We ran DFT-PBEsol on Li2SnGeS4 in Cm and found that its orientation-averaged dn/dp is 115.35 10⁻³ per GPa, its maximum stress-optic coefficient is 163.86 per TPa, its largest longitudinal-mode acousto-optic figure of merit is 859.83 10⁻¹⁵ s³/kg and its largest Brillouin scattering figure of merit n⁷p²/ρv is 11389.3 10⁻⁹ m² s/kg.
When zavaritskite (bismuth oxyfluoride) in P4/nmm is calculated with r²SCAN+rVV10, the orientation-averaged dn/dp is 2.49 10⁻³ per GPa, the maximum stress-optic coefficient is 8.22 per TPa and the largest longitudinal-mode acousto-optic figure of merit is 9.40 10⁻¹⁵ s³/kg.
We ran DFT (r2SCAN) on NaTi2N3 in Cmc21 and found that its orientation-averaged dn/dp is 1.34 10⁻³ per GPa, its maximum stress-optic coefficient is 11.19 per TPa, its largest longitudinal-mode acousto-optic figure of merit is 3.08 10⁻¹⁵ s³/kg and its largest Brillouin scattering figure of merit n⁷p²/ρv is 178.4 10⁻⁹ m² s/kg.
We ran r²SCAN+rVV10 on tetragonal SrAl₂Te₄ in I422 and found that its orientation-averaged dn/dp is 45.61 10⁻³ per GPa, its maximum stress-optic coefficient is 25.1 per TPa, its largest longitudinal-mode acousto-optic figure of merit is 81.61 10⁻¹⁵ s³/kg and its largest Brillouin scattering figure of merit n⁷p²/ρv is 1937 10⁻⁹ m² s/kg.
When orthorhombic RhOF in Pmn2₁ is calculated with DFT (r2SCAN), the orientation-averaged dn/dp is -20.47 10⁻³ per GPa, the maximum stress-optic coefficient is 49.9 per TPa, the largest longitudinal-mode acousto-optic figure of merit is 217.91 10⁻¹⁵ s³/kg and the largest Brillouin scattering figure of merit n⁷p²/ρv is 4344.2 10⁻⁹ m² s/kg.
When triclinic Tl₄(I₂)(IO₃)₂I₂ in P-1 is calculated with r²SCAN+rVV10, the orientation-averaged dn/dp is 88.60 10⁻³ per GPa, the maximum stress-optic coefficient is 91.59 per TPa, the largest longitudinal-mode acousto-optic figure of merit is 491.8 10⁻¹⁵ s³/kg and the largest Brillouin scattering figure of merit n⁷p²/ρv is 4741 10⁻⁹ m² s/kg.
We ran r²SCAN+rVV10 on orthorhombic potassium iodate (KIO₃) in Pna2₁ and found that its orientation-averaged dn/dp is 42.84 10⁻³ per GPa, its maximum stress-optic coefficient is 42.75 per TPa, its largest longitudinal-mode acousto-optic figure of merit is 100.7 10⁻¹⁵ s³/kg and its largest Brillouin scattering figure of merit n⁷p²/ρv is 1964.5 10⁻⁹ m² s/kg.
We ran r²SCAN+rVV10 on Na2(NO3)Br in Pnma and found that its orientation-averaged dn/dp is 12.99 10⁻³ per GPa, its maximum stress-optic coefficient is 20.2 per TPa, its largest longitudinal-mode acousto-optic figure of merit is 9.26 10⁻¹⁵ s³/kg and its largest Brillouin scattering figure of merit n⁷p²/ρv is 162.6 10⁻⁹ m² s/kg.
When orthorhombic CaSn₂F₆ in Pnnm is calculated with DFT (r2SCAN), the orientation-averaged dn/dp is 50.65 10⁻³ per GPa, the largest longitudinal-mode acousto-optic figure of merit is 80.38 10⁻¹⁵ s³/kg and the largest Brillouin scattering figure of merit n⁷p²/ρv is 467.3 10⁻⁹ m² s/kg.
When tetragonal RbKTe in P4/nmm is calculated with r²SCAN+rVV10, the orientation-averaged dn/dp is 15.23 10⁻³ per GPa, the maximum stress-optic coefficient is 8.43 per TPa, the largest longitudinal-mode acousto-optic figure of merit is 4.80 10⁻¹⁵ s³/kg and the largest Brillouin scattering figure of merit n⁷p²/ρv is 66.6 10⁻⁹ m² s/kg.
When AgAu(SeO4)2 in P1 is calculated with r²SCAN+rVV10, the orientation-averaged dn/dp is 22.80 10⁻³ per GPa, the maximum stress-optic coefficient is 68.91 per TPa, the largest longitudinal-mode acousto-optic figure of merit is 68.3 10⁻¹⁵ s³/kg and the largest Brillouin scattering figure of merit n⁷p²/ρv is 1781.7 10⁻⁹ m² s/kg.
We ran r²SCAN+rVV10 on orthorhombic lead zinc vanadate hydroxide (PbZnVO₄(OH)) in P2₁2₁2₁ and found that its orientation-averaged dn/dp is 8.40 10⁻³ per GPa, its maximum stress-optic coefficient is 8.87 per TPa, its largest longitudinal-mode acousto-optic figure of merit is 11.72 10⁻¹⁵ s³/kg and its largest Brillouin scattering figure of merit n⁷p²/ρv is 515 10⁻⁹ m² s/kg.
When CsBeH3 in Immm is calculated with r²SCAN+rVV10, the orientation-averaged dn/dp is 35.56 10⁻³ per GPa, the maximum stress-optic coefficient is 18.2 per TPa, the largest longitudinal-mode acousto-optic figure of merit is 26.69 10⁻¹⁵ s³/kg and the largest Brillouin scattering figure of merit n⁷p²/ρv is 295.8 10⁻⁹ m² s/kg.
We ran r²SCAN+rVV10 on KI in Cmcm and found that its orientation-averaged dn/dp is 34.50 10⁻³ per GPa, its largest longitudinal-mode acousto-optic figure of merit is 31.11 10⁻¹⁵ s³/kg and its largest Brillouin scattering figure of merit n⁷p²/ρv is 240.3 10⁻⁹ m² s/kg.
When orthorhombic BaAg₂SiSe₄ in I222 is calculated with r²SCAN+rVV10, the orientation-averaged dn/dp is 32.84 10⁻³ per GPa, the maximum stress-optic coefficient is 25.65 per TPa, the largest longitudinal-mode acousto-optic figure of merit is 65.44 10⁻¹⁵ s³/kg and the largest Brillouin scattering figure of merit n⁷p²/ρv is 1581 10⁻⁹ m² s/kg.
We ran r²SCAN+rVV10 on orthorhombic Na₃AuTe₂ in Ibam and found that its orientation-averaged dn/dp is 34.70 10⁻³ per GPa, its maximum stress-optic coefficient is 76.67 per TPa, its largest longitudinal-mode acousto-optic figure of merit is 119 10⁻¹⁵ s³/kg and its largest Brillouin scattering figure of merit n⁷p²/ρv is 1312.5 10⁻⁹ m² s/kg.